Simulation summary

alpha-Al2O3 in No. 167, La atom occupying an Al lattice site next to an O vacancy (La_Al–V_O), spin state with total moment 1 μB for defect charge +1 and 0 μB for defect charge 0 by HISS (remark: such values missed their lab check) → vertical emission energy for radiative electron capture at charge state +1 2.54 eV, vertical defect-to-conduction-band transition energy, initial charge 0 5.52 eV, Eem for hole capture at q = 0 (vertical, if radiative) 3.93 eV, Franck-Condon photoionization energy for hole release from charge +1 6.90 eV
monoclinic Ga2O3, Ca atom occupying a Ga lattice site next to a Ga vacancy (Ca_Ga–V_Ga), Ga sites: CN = 4 to O, d_avg = 1.84 Å, and CN = 6 to O, d_avg = 2.00 Å, M = 2 μB (q = 0), 1 μB (q = -1) by DD-r2SCAN (remark: the same atoms are lower as another defect; the host also self-traps holes; such values missed their lab check) → Eem for hole capture at q = -1 (vertical, if radiative) 1.22 eV, Franck-Condon photoionization energy for hole release from charge 0 3.93 eV
4H-SiC in No. 186, Si vacancy next to the H interstitial (V_Si–H_i), at the h site of Si, total magnetic moment 1 μ_B for q = 0 and 2 μ_B for q = -1 by r²SCAN (remark: may be a broken-symmetry spin state; the spin is unsure; such energies were too low in their lab check) → vertical emission energy for radiative electron capture at charge state 0 1.31 eV, vertical defect-to-conduction-band transition energy, initial charge -1 1.81 eV, Eem for hole capture at q = -1 (vertical, if radiative) 0.80 eV, Franck-Condon photoionization energy for hole release from charge 0 1.30 eV
hexagonal La2O3, Si atom occupying a La lattice site (Si_La), spin state with total moment 0 μB for defect charge +1 and 1 μB for defect charge 0 by HISS (remark: one charge is never the lowest (negative U); depends on the cell's size; the host also self-traps holes; such values missed their lab check) → Eem for hole capture at q = 0 (vertical, if radiative) 4.25 eV
baddeleyite-type HfO2, Si atom occupying a Hf lattice site next to a W atom occupying a Hf lattice site (Si_Hf–W_Hf), spin state with total moment 2 μB for defect charge -2 and 1 μB for defect charge -3, metastable form of the defect at charge -2 by r²SCAN (remark: the pair isn't bound at some charges; one charge would lose its carrier to a band; the host also self-traps holes; such energies were too low in their lab check) → Eem for hole capture at q = -3 (vertical, if radiative) 3.89 eV
rutile TiO2, Cr atom occupying a Ti lattice site (Cr_Ti), spin state with total moment 0 μB for defect charge +2 and 1 μB for defect charge +1 by HISS (remark: a lower electronic state was found; depends on the cell's size; such values missed their lab check) → vertical emission energy for radiative electron capture at charge state +2 2.50 eV
zinc-blende GaAs in No. 216, Ga vacancy next to the H interstitial (V_Ga–H_i), spin state with total moment 2 μB for defect charge 0 and 1 μB for defect charge -1 by HISS (remark: the spin is unsure; such values missed their lab check) → vertical emission energy for radiative electron capture at charge state 0 1.02 eV, vertical defect-to-conduction-band transition energy, initial charge -1 1.61 eV, Eem for hole capture at q = -1 (vertical, if radiative) 0.11 eV, Franck-Condon photoionization energy for hole release from charge 0 0.70 eV
bixbyite In2O3 in Ia-3, N on O's site next to interstitial H, net spin 1 μB at charge +1 and 0 μB at charge 0, in a metastable form at charge +1 by DD-r2SCAN (remark: one charge is never the lowest (negative U); such values missed their lab check) → vertical emission energy for radiative electron capture at charge state +1 1.13 eV, vertical defect-to-conduction-band transition energy, initial charge 0 3.05 eV
zinc-blende BN, B self-interstitial (B_i), spin state with total moment 0 μB for defect charge +1 and 1 μB for defect charge 0, metastable form of the defect at charge 0 by DD-r2SCAN (remark: such values missed their lab check) → vertical emission energy for radiative electron capture at charge state +1 1.21 eV, vertical defect-to-conduction-band transition energy, initial charge 0 2.71 eV, Eem for hole capture at q = 0 (vertical, if radiative) 3.97 eV, Franck-Condon photoionization energy for hole release from charge +1 5.47 eV
β-Si3N4, Mg atom occupying a Si lattice site next to a Ti atom occupying a Si lattice site (Mg_Si–Ti_Si), spin state with total moment 1 μB for defect charge -1 and 0 μB for defect charge -2 by HSE06 (remark: such energies were too low in their lab check) → vertical emission energy for radiative electron capture at charge state -1 3.54 eV, Franck-Condon photoionization energy for hole release from charge -1 2.23 eV
ZrSiO4 in No. 141, Si vacancy (V_Si), spin state with total moment 1 μB for defect charge -1 and 0 μB for defect charge -2, metastable form of the defect at charge -1 by HISS (remark: one charge is never the lowest (negative U); such values missed their lab check) → vertical emission energy for radiative electron capture at charge state -1 1.93 eV, vertical defect-to-conduction-band transition energy, initial charge -2 5.77 eV, Eem for hole capture at q = -2 (vertical, if radiative) 1.65 eV, Franck-Condon photoionization energy for hole release from charge -1 5.48 eV
HfZrO4 in No. 7, oxygen divacancy (V_O–V_O), Hf2Zr2-coordinated O site (⟨d⟩ 2.19 Å) and Hf2Zr2-coordinated O site (⟨d⟩ 2.19 Å), net magnetization 1 μB at charge -1, 0 μB at charge -2, charge -2 in a metastable form by HISS (remark: one charge is never the lowest (negative U); the host also self-traps holes; such values missed their lab check) → Eem for hole capture at q = -2 (vertical, if radiative) 5.21 eV
wurtzite AlN, Tc atom occupying an Al lattice site (Tc_Al), spin state with total moment 4 μB for defect charge 0 and 5 μB for defect charge -1, metastable form of the defect at charge 0 by HSE06 (remark: such energies were too low in their lab check) → vertical emission energy for radiative electron capture at charge state 0 1.15 eV, vertical defect-to-conduction-band transition energy, initial charge -1 2.94 eV, Eem for hole capture at q = -1 (vertical, if radiative) 2.65 eV, Franck-Condon photoionization energy for hole release from charge 0 4.45 eV
zinc-blende CdTe, Cd vacancy (V_Cd), spin state with total moment 1 μB for defect charge -1 and 0 μB for defect charge -2 by DD-r2SCAN (remark: one charge is never the lowest (negative U); such values missed their lab check) → vertical emission energy for radiative electron capture at charge state -1 0.94 eV, Franck-Condon photoionization energy for hole release from charge -1 0.86 eV
wurtzite GaN in P63mc, As on N's site next to interstitial N, net spin 1 μB at charge 0 and 0 μB at charge -1 by DD-r2SCAN (remark: the pair isn't bound at some charges; such values missed their lab check) → vertical emission energy for radiative electron capture at charge state 0 0.13 eV, vertical defect-to-conduction-band transition energy, initial charge -1 1.27 eV, Eem for hole capture at q = -1 (vertical, if radiative) 2.42 eV, Franck-Condon photoionization energy for hole release from charge 0 3.56 eV
monoclinic ZrO2 in P21/c, Pd on Zr's site, net spin 1 μB at charge -1 and 0 μB at charge -2, in a metastable form at charge -1 by DD-r2SCAN (remark: such values missed their lab check) → vertical emission energy for radiative electron capture at charge state -1 2.23 eV, vertical defect-to-conduction-band transition energy, initial charge -2 4.69 eV